First-principles data

Ni3In2Bi2 (C2/m, monoclinic), (001) facet, 10.5 Å film
functional: PBE
average nearest-neighbour interatomic distance: 2.615 angstrom
geometric slab thickness excluding atomic radii: 8.219 angstrom
shortest interatomic distance: 2.590 angstrom